Formula, System, Functional, Remark, Result
"hydroxylated monoclinic ZrO2(-111), with 2.3 terminal OH, 2.3 bridging OH and 2.3 H2O per nm²", "recoil ejection of H2O from the surface, kick along the outward normal to the group H2O as a whole, which has 1 O-Zr bond to the surface and whose O lies 0.23 Å below the highest atom, 1.33 nm² cell at 0 K, one trajectory after a recoil of 1.494 eV", r2SCAN molecular dynamics, "may be off, as the trajectory didn't conserve energy well", magnetization integrated over the atomic spheres of the H2O at 13.3 fs 0.00 μ_B; magnetization integrated over the atomic spheres of the H2O at 29.8 fs 0.00 μ_B; magnetization integrated over the atomic spheres of the H2O at 49.3 fs 0.00 μ_B; magnetization integrated over the atomic spheres of the H2O at 71.8 fs 0.00 μ_B; magnetization integrated over the atomic spheres of the H2O at 98.8 fs 0.00 μ_B
"rearranged amorphous InGaZnO4 with OH, then modified by adding 5.2 HCl per nm²", "recoil ejection of H2O from the surface, kick along the outward normal to the group H2O as a whole, which has no covalent bonds to the surface and whose O lies 1.08 Å below the highest atom, 1.16 nm² cell at 0 K, one trajectory after a recoil of 1.122 eV", r2SCAN molecular dynamics, "may be off, as the trajectory didn't conserve energy well; a learned potential made the glass", magnetization integrated over the atomic spheres of the H2O at 16.3 fs 0.00 μ_B; magnetization integrated over the atomic spheres of the H2O at 34.3 fs 0.00 μ_B; magnetization integrated over the atomic spheres of the H2O at 55.3 fs 0.00 μ_B; magnetization integrated over the atomic spheres of the H2O at 79.3 fs 0.00 μ_B; magnetization integrated over the atomic spheres of the H2O at 106.3 fs 0.00 μ_B; magnetization integrated over the atomic spheres of the H2O at 134.8 fs 0.00 μ_B